Simulation summary

GGA-PBEsol gives HgZnCd4S6 (space group No. 8) a K_0 of 64 GPa.

GGA-PBEsol gives Al3GaFe4 (space group No. 47) a N(E) within ~0.4 eV of E_F of 1.117 states/eV per atom, a DOS spin polarization near E_F of -56.86 % and a maximum local spin moment of 0.978 Bohr magnetons.

SevenNet-l3i5 (machine-learned potential) gives the neutral Ge vacancy (next to 2 Ge and 2 Pb) in PbGe3 (space group No. 115) (32-atom cell, Ge-rich) an energy of formation of 0.52 eV.

r²SCAN predicts that Ga3In2AsSb4(100) (space group No. 44) (8.7 Å film) has a mean distance to the closest neighbouring atom of 2.629 Å, a slab thickness d between the centres of the outermost atoms of 7.721 Å and a min. internuclear distance of 2.435 Å.

r2SCAN+rVV10 gives scheelite-type MoBaO4(001) (space group No. 88) (6.3 Å film) an electron affinity χ of 2.54 eV.

HSE gives Sb substituting for Se (next to 1 Ta and 2 W) in a sheet of TaWS2Se2 (1 in 12) (remark: doubtful) a vacuum work function of 5.89 eV.

GGA-PBEsol predicts that Ag substituting for Mg in CuYMg (space group No. 12) (1 in 12) has a N(E) within ~0.4 eV of E_F of 0.716 states/eV per atom.

DFT-LDA gives Ti3Te4 (space group C2/m) a N(E) within ~0.2 eV of E_F of 0.852 states/eV per atom.

r²SCAN gives Ga3Co4V (space group No. 139) a frequency of the lowest Γ-point optical mode (negative values denote imaginary frequencies) of 155.0 cm-1.

r2SCAN+rVV10+SOC predicts that TaTiC2 (space group No. 99) has a N(E) within ~0.4 eV of E_F of 0.271 states/eV per atom.

r2SCAN+SOC predicts that Pb substituting for Bi (site 2 of 3) in Bi2Sc3Se (space group No. 12) (1 in 12) has a N(E) within ~0.4 eV of E_F of 0.429 states/eV per atom.

optB88-vdW gives Al4RhIr(010) (space group No. 12) (5.4 Å film) a vacuum work function of 4.95 eV.

SCAN gives Mn3LiNaTe4 (space group No. 8) a magnetic moment of 1.67 Bohr magnetons per atom.

r²SCAN gives Pd substituting for Pt in PtIr3 (space group No. 12) (1 in 9) a N(E) within ~0.4 eV of E_F of 1.042 states/eV per atom.

GGA-PBEsol gives SnAuAs(100) (space group No. 5) (13.3 Å film) a vacuum work function of 4.84 eV.

TASK gives HfGeO4(100) (space group No. 125) (12.7 Å film) an electron affinity χ of 2.53 eV.